Simulation summary

According to WC, Sc3Ni2Ga [P4/mmm, #123] has a density of states N(E) averaged over approximately EF ± 0.2 eV of 0.669 states/eV per atom. At the r²SCAN+D3(BJ) level, ordered Sn0.5Ge1.5C [P3m1, #156] ((0001) biaxial strain, ε = +1.6%) shows a calculated Eg of 0.00 eV. According to DFT (LDA), CdGa2GeO6 [P-3m1, #164] (remark: doubtful: it includes the strain energy of another functional's geometry) has a formation energy per atom of -1.71 eV atom⁻¹. According to DFT-r2SCAN, AlHfBi [P4/nmm, #129] (using the MgHfBi cell parameters) has a lowest optical phonon frequency at Γ (imaginary shown as negative) of 53.52 cm⁻¹. According to optPBE-vdW, Li2NbBiO6 [R-3, #148] has a directionally averaged hole effective mass (harmonic mean) of 2.237 m_0. At the MEAM (force field) level, A15 Fe shows a lowest optical phonon frequency at Γ (imaginary shown as negative) of 131.2 cm⁻¹. According to DFT-HSE06, MgSeO4 [I-4, #82] has a cell length a of 5.432 Å, a c lattice constant of 7.835 Å, a D_calc of 2.402 g/cm³ and a mean nearest-neighbour (NN) spacing of 1.679 Å. At the DFT-r2SCAN level, BaCaAg2Te2F2 [P4mm, #99] (at 1 gigapascals) shows a lowest optical phonon frequency at Γ (imaginary shown as negative) of 50.91 cm⁻¹, a mean electronic dielectric constant ε∞ of 5.946 and a static refractive index n(0) averaged over directions of 2.438. According to DFT-r2SCAN, Ba2Ga2Al2Se7S [Cm, #8] has a D_calc of 4.322 g/cm³, a mean nearest-neighbour (NN) spacing of 2.513 Å, a cell length a of 11.44 Å, a lattice parameter b of 11.42 Å, a c lattice constant of 6.195 Å and a lattice angle β of the conventional cell of 90.48 °. At the evGW@r²SCAN level, MgCdHgZnS4 [Pm, #6] shows a calculated Eg of 2.77 eV. According to r²SCAN+D3(BJ), Sc2Si4O11 [P-1] (on the lattice of Al2Si4O11) (remark: without LO-TO splitting) has a highest-frequency Γ mode without LO–TO splitting of 1125 cm⁻¹. At the DFT-HSE06 level, K2AlTlTe4 [I-42m, #121] shows a calculated Eg of 1.40 eV. According to DFT-HSE06, CuGaSe2 [P-4m2] has a calculated Eg of 0.97 eV. As measured, CuGaSe2 (chalcopyrite, I-42d) has a band gap of 1.72 eV. At the PET-OMat-S (machine-learned potential) level, Zr8Co2FeNi [P422, #89] shows a formation energy per atom of -0.25 eV atom⁻¹. According to DFT-PBEsol, Hf2InN [P63/mmc, #194] ((11-20) biaxial strain, ε = +1%) has a density of states N(E) averaged over approximately EF ± 0.2 eV of 0.358 states/eV per atom, a strain energy per atom of 3.249 meV/atom and a mean in-plane normal stress in the tension-positive convention of 3.078 GPa. At the v2-sregTM level, HfPtS3Te [P3m1, #156] shows a directionally averaged hole effective mass (harmonic mean) of 1.597 m_0. At the rev-vdW-DF2 level, ordered Sn0.4Ge0.6 [R3m, #160] shows a formation energy per atom of 0.04 eV atom⁻¹. At the DFT-r2SCAN level, Mo2WMn6Pt3 [C2/m, #12] (remark: doubtful) shows a magnetization M of 0.99 Bohr magnetons per atom. At the DFT-PBEsol level, SrCO3 [P21/m, #11] shows an electron band mass of 1.26 m_0. According to SevenNet-l3i5 (machine-learned potential), Ag2ZnSiO4 [I-4, #82] has a C44 of 6.96 GPa, a Voigt-Reuss-Hill Poisson ratio ν_VRH of 0.449, a longitudinal sound speed in the polycrystalline material of 4.471 km/s, a S-wave velocity of the polycrystalline material of 1.357 km/s and a θD from the mean sound velocity of 193.3 K. According to SevenNet-0+D3(BJ) (machine-learned potential), ScGaZnO4 [R3m] (+0.75% biaxial strain in the (0001) plane) has a strain energy per atom of 1.062 meV/atom and a mean in-plane normal stress in the tension-positive convention of 1.947 GPa. At the r²SCAN+rVV10 level, AgZnVO4 [I-4, #82] (biaxially strained by +1.6% in the (100) plane, cell otherwise fixed) shows a calculated Eg of 2.50 eV. According to PET-OMat-S (machine-learned potential), Ag3AuS2 [R-3m, #166] has a formation energy per atom of -0.10 eV atom⁻¹. According to SevenNet-0 (machine-learned potential), LiAuP2 [C2/m, #12] has an atomic volume of 20.6 Å3/atom. According to N12, SrTaO3 [P4/mbm, #127] has a C33 of 412.3 GPa, a C44 of 61.88 GPa, a Voigt-Reuss-Hill Poisson ratio ν_VRH of 0.298, a longitudinal sound speed in the polycrystalline material of 6.072 km/s, a S-wave velocity of the polycrystalline material of 3.256 km/s and a θD from the mean sound velocity of 462.7 K. At the PBEsol+U level, Sr2LaFeO6 [Fm-3m] (remark: not the ground state; doubtful) shows an electron band mass of 0.28 m_0. According to r²SCAN+D4, Na3TeF [Pm-3m] (+2.4% uniaxial strain along [111]) has a strain energy per atom of 2.007 meV/atom and an applied uniaxial stress (σ > 0 for tension) of 1.315 GPa. According to DFT-PBEsol, ScRhPt2 [P4/mmm, #123] (under uniaxial strain of -2% in the [100] direction) has an atomic volume of 15.0 Å3/atom. According to r²SCAN+D3(BJ), Hf2PTe2 [R-3m, #166] (using the Hf2PSe2 cell parameters) has a density of states N(E) averaged over approximately EF ± 0.2 eV of 0.319 states/eV per atom. At the DD-r²SCANH level, ferroelectric LiNbO3 [R3c] (+1% biaxial strain in the (11-20) plane) shows a calculated Eg of 5.81 eV. Experiment gives unstrained LiNbO3 (R3c) an optical gap of 3.8 eV (single crystal, onset of fundamental absorption, approximate). At the PET-OMAD-S (machine-learned potential) level, K2ZnGeCl6 [R3, #146] ((10-10) biaxial strain, ε = +3%) (remark: without LO-TO splitting) shows a highest-frequency Γ mode without LO–TO splitting of 346 cm⁻¹. According to PET-OMat-S (machine-learned potential), AgIr2CuAl4 [P4mm, #99] has a bulk modulus of 136 GPa.